Bi1 S1 in P-3m1, [1-100]–[0001] shear strain: +3.6% / r²SCAN (remark: doubtful) / mean density of states in a window of roughly ±0.4 eV centred on E_F 0.136 states/eV per atom
Ge1 In2 Sn1 Te4 in P1 / PBEsol / mean density of states in a window of roughly ±0.4 eV centred on E_F 0.410 states/eV per atom / E − E(P2/m ordering) -1.696 meV per atom
Sc4Bi3Se in Pm-3m, Immm order with 50% unlike pairs / MS-B86bl / mean density of states in a window of roughly ±0.4 eV centred on E_F 0.378 states/eV per atom
Ti2V6SiGe3 in C2 / r²SCAN / mean density of states in a window of roughly ±0.4 eV centred on E_F 0.817 states/eV per atom
Pt2 S10 Ti2 V1 in P-3m1 / PBEsol+SOC / mean density of states in a window of roughly ±0.4 eV centred on E_F 0.325 states/eV per atom / largest atomic spin magnetic moment 1.081 μB / maximum absolute site-resolved orbital moment m_orb 0.011 μB
HfTiIr4Zn2 in I-4m2, -1.6% biaxial strain in the (001) plane / PBEsol / mean density of states in a window of roughly ±0.4 eV centred on E_F 0.349 states/eV per atom / E_strained − E_unstrained 3.235 meV per atom / half-trace of the in-plane stress tensor (compression negative) -1.760 GPa
Al1 Ru1 Ta1 in Amm2 / PBEsol / mean density of states in a window of roughly ±0.4 eV centred on E_F 0.828 states/eV per atom
B1 Co4 La1 in P6/mmm, FM ordering / HSE06 / mean density of states in a window of roughly ±0.4 eV centred on E_F 0.491 states/eV per atom / spin polarisation near the Fermi level -39.54 % / largest atomic spin magnetic moment 2.087 μB
C4 Nb2 Si1 Ta1 in P3m1, P3m1-ordered, unlike-pair fraction 30% / BEEF-vdW / mean density of states in a window of roughly ±0.4 eV centred on E_F 0.415 states/eV per atom
MgNb5O12 in C2 / SOGGA / mean density of states in a window of roughly ±0.4 eV centred on E_F 0.300 states/eV per atom
Nb1 Sn2 Te8 Ti1 in P3m1 / r2SCAN+D3(BJ) / mean density of states in a window of roughly ±0.4 eV centred on E_F 0.519 states/eV per atom / G_VRH 15.05 GPa / VRH-averaged elastic modulus E 38.16 GPa / stiffness matrix element C11 74.69 GPa / stiffness matrix element C12 23.09 GPa / stiffness matrix element C13 14.29 GPa
Fe1 Pt2 Ta1 in I4/mmm, spiral order, spins rotating in 120° steps / WC / mean density of states in a window of roughly ±0.4 eV centred on E_F 0.717 states/eV per atom / largest atomic spin magnetic moment 2.380 μB / relative energy ΔE (FM start = 0) 115.4 meV per Fe atom